We ran r²SCAN+rVV10 on Cu3NbS4(110) with a Bi2Al4O9(010) overlayer and found that its work of separation is 0.76 J/m² and its interface dipole potential is -2.69 eV.
We ran GW (G0W0@r²SCAN) on Ag3GeF7 [Cm] and found that its theoretical VBM–CBM gap is 3.84 eV.
When Li2CoFeO4 [Imma] is calculated with r²SCAN+U, the electron DOS effective mass is 5.0 m_e, the NC (300 K) is 2.8e+20 cm^-3, the separation between the lowest conduction band and the next one of the same spin is 0.07 eV, the mh* is 2.0 m_e, the valence-band density-of-states effective mass is 5.5 m_e and the effective DOS Nv (T = 300 K) is 3.2e+20 cm^-3.
We ran r²SCAN+rVV10 on I41md NbAs(001) on R-3m Y2C(10-14) (remark: the work of separation and contact potential missed their lab checks) and found that its work of separation is 1.61 J/m² and its work function of NbAs minus that of Y2C is 1.59 eV.